r²SCAN+rVV10 predicts that CsIrCl6 (R-3m, #166) has a calculated whole band gap of the insulating spin of 2.69 eV.
r²SCAN+U+rVV10 gives Rb2Fe2Br7 (P1, #1) a mean Bader basin volume (Rb) of 28.8 Å³, a mean Bader basin volume (Fe) of 13.2 Å³ and a mean Bader basin volume (Br) of 40.1 Å³.